First-principles data

With HSE06 hybrid DFT, we obtain for rhombohedral Ti2ZnMgO6 (R3, #146) a magnetization M of 0.00 μ_B/atom. With r2SCAN meta-GGA, we obtain for rhombohedral Ni10Ge2SbO16 (R-3m, #166) a magnetization M of 0.26 μ_B/atom. With r²SCAN+rVV10, we obtain for orthorhombic Cu2RbI2Br (Imm2, #44) a magnetization M of 0.00 μ_B/atom. With r²SCAN+rVV10, we obtain for tetragonal BeZn3Se4 (I-42m, #121) a magnetization M of 0.00 μ_B/atom. With r²SCAN+rVV10, we obtain for trigonal SnPt2S6 (P3m1, #156) a magnetization M of 0.00 μ_B/atom. With r²SCAN+rVV10, we obtain for Ag2ZnI4 (Fd-3m) a magnetization M of 0.00 μ_B/atom. Calculations on orthorhombic BeNiSi (Pnma, #62) with r2SCAN meta-GGA yield a magnetization M of 0.00 μ_B/atom. With r²SCAN+rVV10, we obtain for cristobalite-like GeSe2 (I-42d, #122) a magnetization M of 0.00 μ_B/atom. Calculations on trigonal Zr4B2C2O (P-3m1, #164) with DFT (PBEsol) yield a magnetization M of 0.00 μ_B/atom. With HSE06 hybrid DFT, we obtain for orthorhombic SnO2 (Pnma, #62) a magnetization M of 0.00 μ_B/atom. Calculations on rhombohedral Al4C3 with HSE06 hybrid DFT yield a magnetization M of 0.00 μ_B/atom. Calculations on Rb3PO4 (Pnma) with r2SCAN meta-GGA yield a magnetization M of 0.00 μ_B/atom.